Calculated properties

NbHfSe3Te (P3m1, no. 156)
functional: r2SCAN
remark: doubtful: it includes the strain energy of another functional's geometry
formation energy from the elements: -1.05 eV/atom